Computed values

* Co4NiRh (space group P-6): DFT-r2SCAN net magnetization 1.47 μ_B/atom